Calculated properties

formula  system  method  remark  result
bare AlN(10-10)  band of the C-H stretch of CH3 bonded to N (the 2nd highest in wavenumber of 6 such; 2 modes per cell) at the reacting site after the step Hf(NMe2)4 → Hf(NMe2)3* + NMe2*, 0.9 nm² cell  DFT-PBEsol  the product may have lower forms  mean length of the stretching bonds 1.100 Å
hydroxylated α-Al<sub>2</sub>O<sub>3</sub>(0001) with a bridging OH density of 15.3 nm⁻²  band of the symmetric C-H stretch of CH2 bonded to two C (one mode per cell) at the reacting site after the step O-H* + Si(nPr)Cl3 → O-Si(nPr)Cl2* + HCl, lateral cell size 1.4 nm²  DFT-PBEsol  the product may have lower forms  mean length of the stretching bonds 1.105 Å
bare TiN(100)  band of the C-H stretch of CH3 bonded to Si (2 modes per cell) at the reacting site after the step SiMe3Cl → SiMe3* + Cl*, lateral cell size 1.2 nm²  r2SCAN+rVV10  the product may have lower forms  mean length of the stretching bonds 1.097 Å; Cartesian force constant between the bond's two atoms (along the bond) 29.4 eV/Å²
InGaZnO<sub>4</sub> (amorphous, surface OH: 6.9 nm⁻²)  band of the O-H stretch of OH bonded to Ga (one mode per cell) at the reacting site before the step O-HfCl3* + H2O → O-HfCl2(OH)* + HCl (earlier: HfCl4 binds at O-H and loses Cl as HCl), lateral cell size 1.2 nm²  r2SCAN+rVV10  one small patch, and a learned potential made the glass; other bonds also changed, which the equation doesn't show  mean length of the stretching bonds 0.963 Å; Cartesian force constant between the bond's two atoms (along the bond) 49.7 eV/Å²
bare (0001) facet of β-phase Si<sub>3</sub>N<sub>4</sub>  band of the symmetric C-H stretch of CH3 bonded to Si (one mode per cell) at the reacting site after the step SiMe3(NMe2) → SiMe3* + NMe2*, lateral cell size 1.5 nm²  rev-vdW-DF2  the product may have lower forms  mean length of the stretching bonds 1.103 Å
OH-terminated α-cristobalite SiO<sub>2</sub>(101) with 4.9 single Si-OH groups per nm²  band of the Hf-Cl stretch of Cl bonded to Hf (the higher in wavenumber of 2 such; one mode per cell) at the reacting site after the step Si-O-H* + HfCl4 → Si-O-HfCl3* + HCl (earlier: SiCl4 binds at O-H and loses Cl as HCl, then H2O replaces the grafted group's Cl with OH, releasing HCl (three times)), lateral cell size 1.6 nm²  r2SCAN+rVV10  the product may have lower forms  mean length of the stretching bonds 2.330 Å; Cartesian force constant between the bond's two atoms (along the bond) 13.8 eV/Å²
(111)-oriented Si with H surface termination  band of the Ge-H stretch of GeH bonded to three Si (2 modes per cell) at the reacting site before the step H* + H* → H2(g) (at two neighbouring top atoms (Ge-H and Ge-H)), lateral cell size 1.2 nm²  rev-vdW-DF2  -  mean length of the stretching bonds 1.556 Å
pristine Ir(111) slab  band of the Ir-Si stretch of Si bonded to three C and Ir (mixed with the skeletal bend at Si bonded to three C and Ir; one mode per cell) at the reacting site before the step Cl* + SiMe3* → SiMe3Cl (earlier: SiMe3Cl dissociates at its bond to Cl), lateral cell size 1.0 nm²  rev-vdW-DF2  -  mean length of the stretching bonds 2.434 Å
hydroxylated monoclinic ZrO2(001), with 7.5 bridging OH per nm²  band of the symmetric Mo-O stretch of O bonded to Mo and two Zr (mixed with the skeletal bend at Zr bonded to seven O; skeletal bend at Zr bonded to six O; one mode per cell) at the reacting site after the step O-H* + MoO2Cl2 → O-MoO2Cl* + HCl, 1.1 nm² cell  DFT-PBEsol  the product may have lower forms  mean length of the stretching bonds 1.980 Å
hydroxylated (-111) face of monoclinic-phase HfO<sub>2</sub> with singly coordinated OH at 2.3 nm⁻² and bridging OH at 2.3 nm⁻²  band of the symmetric Mo-O stretch of O bonded to Hf and Mo (one mode per cell) at the reacting site before the step O-MoO2Cl* + H2O → O-MoO2(OH)* + HCl (earlier: MoO2Cl2 binds at O-H and loses Cl as HCl), lateral cell size 1.3 nm²  DFT-PBEsol  -  mean length of the stretching bonds 1.762 Å
GaN(10-10) slab with a single H adsorbed on every top-layer N and a single NH<sub>2</sub> on every top-layer Ga  band of the symmetric N-H stretch of weakly hydrogen-bonded NH2 bonded to Ga (2 modes per cell) at the reacting site before the step N-H* + SiMe3(NMe2) → N-SiMe3* + HNMe2, lateral cell size 1.0 nm²  DFT-PBEsol  -  mean length of the stretching bonds 1.032 Å
bare MgO(100)  band of the C-H stretch of CH3 bonded to N (the 3rd highest in wavenumber of 3 such; 2 modes per cell) at the reacting site after the step SiMe3(NMe2) → SiMe3* + NMe2*, lateral cell size 1.4 nm²  r2SCAN+rVV10  the product may have lower forms  mean length of the stretching bonds 1.126 Å; Cartesian force constant between the bond's two atoms (along the bond) 20.9 eV/Å²
clean rutile SnO<sub>2</sub>(110)  band of the antisymmetric Sn-O stretch of O bonded to Hf and three Sn (the higher in wavenumber of 2 such; one mode per cell) at the reacting site after the step HfCl4 → HfCl3* + Cl*, lateral cell size 1.3 nm²  DFT-PBEsol  the product may have lower forms  mean length of the stretching bonds 2.140 Å
pristine Rh(111) slab  band of the antisymmetric C-H stretch of CH3 bonded to Al (2 modes per cell) at the reacting site after the step AlMe3 → AlMe2* + Me*, lateral cell size 1.0 nm²  rev-vdW-DF2  the product may have lower forms  mean length of the stretching bonds 1.103 Å
Ge(100)-(2×1), with one SH and one H on each dimer, and every SH on the same side of the row  band of the S-H stretch of weakly hydrogen-bonded SH bonded to Ge (one mode per cell) at the reacting site after the step S-H* + SiMe3(NMe2) → S-SiMe3* + HNMe2, 1.3 nm² cell  r2SCAN+rVV10  the product may have lower forms  mean length of the stretching bonds 1.353 Å; Cartesian force constant between the bond's two atoms (along the bond) 23.2 eV/Å²; hydrogen-bond length from H to S 2.66 Å
pristine Mo(110) slab  band of the antisymmetric W-F stretch of F bonded to Mo and W (mixed with the Mo-F stretch of F bonded to Mo and W; one mode per cell) at the reacting site after the step WF4* → WF3* + F* (earlier: WF6 dissociates at its bond to F, then the fragment gives F to the face), lateral cell size 1.1 nm²  r2SCAN+rVV10  the product may have lower forms  mean length of the stretching bonds 1.986 Å; Cartesian force constant between the bond's two atoms (along the bond) 11.7 eV/Å²